compound; symmetry; case; method; remark; result
S7 Te1 Ti4; Pm; +2% biaxial strain in the (001) plane; DFT-LDA; doubtful; density of states N(E) averaged over approximately EF ± 0.4 eV 0.528 states/eV per atom
NbW2ReSe8; P3m1; +4.5% shear strain between [11-20] and [1-100]; PBE+D3(BJ); -; "density of states N(E) averaged over approximately EF ± 0.4 eV 0.381 states/eV per atom; spin polarization near the Fermi level 8.95 %; largest single-site spin moment (m_max) 0.439 μ_B; strain-induced change in total energy 6.717 meV/atom; shear stress τ 2.401 GPa"
S8 V1 W3; Imm2; -; PBE+D3(BJ); -; density of states N(E) averaged over approximately EF ± 0.4 eV 0.237 states/eV per atom
Cd1 Mg1 O6 W2; Pmn21; -; DFT (PBE); doubtful: the average over energy may be far from the value at the Fermi level itself, and can even change the other way; density of states N(E) averaged over approximately EF ± 0.4 eV 0.362 states/eV per atom